Computed values

1. cubic In5Gd3O12 (space group Ia-3d): HSE06 calculated minimum direct band gap 3.40 eV
2. triclinic CoAg3Cl2F6 (space group P-1): r²SCAN+U mean Ag Bader volume 16.9 Å3, mean Co Bader volume 7.5 Å3, mean Cl Bader volume 23.9 Å3, mean F Bader volume 13.9 Å3
3. VNi3Pt6 (space group P21/m): r2SCAN bandgap calculated with spin–orbit coupling (SOC) 0.00 eV
4. monoclinic IrBiTe (space group P21/c): r²SCAN+rVV10 average Bi Bader charge 0.51 e, average Ir Bader charge -0.59 e, average Te Bader charge 0.08 e
5. FrNa5As2 (space group Immm): r²SCAN+rVV10 effective mass of electrons along the crystallographic a axis 0.083 mₑ, me*[010] 0.10 mₑ, electron effective mass along [001] 0.12 mₑ
6. rhombohedral Bi2Au9La (space group R-3m): r2SCAN product of resistivity and electron mean free path along the least favourable axis 30.2 ×10⁻¹⁶ Ω m²
7. monoclinic UCs3F6 (space group C2/m): HSE06 largest sphere-integrated U moment magnitude 2.49 Bohr magnetons
8. orthorhombic TiSc3N4 (space group Cmmm): r2SCAN volume-specific absorption cross-section σ_abs/V of a small sphere in H₂O (400–700 nm) 6.7 μm²/μm³, volume-specific absorption cross-section σ_abs/V of a small sphere in H₂O (700–1350 nm) 24 μm²/μm³